Simulation summary

When a substitutional C impurity at the In site in cubic AsIn (space group F-43m) (charge state +1, free-carrier scattering neglected, defect concentration 1 × 10²⁰ cm⁻³) is calculated with r2SCAN + T-matrix and Boltzmann transport (remark: this method missed its lab check on dopants that give free carriers; the defect's scattering is probably a little low; the host's gap nearly or wholly closes in this functional), the lattice thermal conductivity reduction at 300 K is 39 % and the Δ(1/κ) at 300 K is 27 m K/kW.

When the reaction [C2F3O2]* + Ru(tmm)(CO)3 → [C2F3O2]Ru(tmm)(CO)2* + CO (Ru(tmm)(CO)3 = tricarbonyl(trimethylenemethane)ruthenium) at a full inhibitor layer of CF3COOH (bound by CF3COOH → C2O2F3* + ½ H2; 5.6 per nm²), less one molecule per cell, on TiN (100), bare (1.78 nm² of surface per supercell) is calculated with optB88-vdW//r2SCAN+rVV10 (remark: not checked against measurements; from a constrained structure, not a true saddle; its electronic state is in doubt), the ΔE‡ (from the adsorbed state) is 5.35 eV.

When the reaction C6H6N* + H2O → aniline + OH* at a full inhibitor layer of aniline (bound by aniline + OH* → C6H6N* + H2O; 4.5 per nm²) on OH-terminated amorphous Al2O3 (7.2 OH nm⁻²) (supercell area 1.11 nm², p_gas = 10 Pa) is calculated with transition-state theory on HSE06-D3(BJ)//r2SCAN+rVV10 (remark: r2SCAN+rVV10 missed its lab check on layers' densities and losses; a higher saddle may lie on the way; one patch of a glass that a learned potential made; the loss may only thin the layer; the slab has a lower form), the common logarithm of the net per-site reaction rate in s⁻¹ at 150 °C, competition from other reactions ignored is -4.9, the common logarithm of the net per-site reaction rate in s⁻¹ at 250 °C, competition from other reactions ignored is -3.8, the common logarithm of the net per-site reaction rate in s⁻¹ at 350 °C, competition from other reactions ignored is -3.1 and the common logarithm of the net per-site reaction rate in s⁻¹ at 450 °C, competition from other reactions ignored is -2.5.

When a Zn atom (bonded to 4 O; 2.62 Å from the defect) at interstitial H (charge +1; as a hydroxyl; nearest metals Ga at 2.5 Å, Zn at 2.6 Å, Zn at 2.7 Å, In at 2.7 Å and Zn at 3.1 Å) in amorphous InGaZnO4 is calculated with r²SCAN (remark: such values missed their lab check; a learned potential made the glass), the ⁶⁷Zn NQCC (C_Q) is 29.9 MHz and the quadrupole asymmetry parameter η is 0.72.